Calculations on a neutral aluminum interstitial (Al_i) in GaAlS3 [R32, no. 155] (70-atom cell, from the pure elements) with HSE (remark: doubtful: it includes the strain energy of another functional's geometry) yield a formation energy E_f of 1.85 eV.

With HISS, we obtain for a (001) film of CaMgS2 (about 8 Å thick (on the ordered crystal's own axes)) a conduction band minimum below the vacuum level of 1.47 eV.

Calculations on Ti2Ga5 [P4/mbm, no. 127] with GGA-PBEsol yield an average volume per atom of 16.2 Å^3/atom.

Calculations on Sn5Se7 [C2/m, no. 12] with LDA yield an E_form of -0.33 eV/atom.

With r2SCAN+D3(BJ), we obtain for a sheet of HfSn2S6 [C2/m] (1 layer) a calculated band gap Eg of 1.42 eV.

Calculations on the B2PAs(110) surface [I-42d, no. 122] (11.5 Å film) with GGA-PBEsol (remark: doubtful: the gap is so narrow that the bands may be crossed or inverted) yield a calculated band gap Eg of 0.11 eV.

With HSE06+D3(BJ), we obtain for Si substituting for Se (site 3 of 4) in 6R-TaSe2 [R3m] (1 in 16) (remark: doubtful: it includes the strain energy of another functional's geometry) a ΔE_sub of 3.16 eV.

With GGA-PBEsol, we obtain for RuRh3Al8 [Immm, no. 71] (remark: doubtful: it relaxed to a cell whose proportions differ from the given one's by over 8%) a near-Fermi-level density of states (DOS, window half-width ≈ 0.4 eV) of 0.377 states/eV per atom and a ΔE_mix vs. I4/mmm RuAl2 and I4/mmm RhAl2 of 14.57 meV atom⁻¹.

With HSE, we obtain for LuScMn4C4 [F222, no. 22] an average volume per atom of 10.7 Å^3/atom.

Calculations on La2AgZn4Ge3 [C222, no. 21] with GGA-PBEsol yield a near-Fermi-level density of states (DOS, window half-width ≈ 0.4 eV) of 0.302 states/eV per atom.

Calculations on arsenic on the mercury site (As_Hg) in cinnabar-type mercury oxide (1 in 12) with TM (remark: doubtful: it includes the strain energy of another functional's geometry) yield a ΔE_sub of -0.87 eV.

Calculations on Co4AgAl5 [P4/mmm, no. 123] with PET-OMat-S (machine-learned potential) yield an elastic constant C44 of 87.78 GPa, a ν_VRH of 0.272, a speed of sound (longitudinal, polycrystalline) of 6.250 km/s, a S-wave velocity of the polycrystalline material of 3.496 km/s and a Debye temperature from elastic wave velocities of 498.0 K.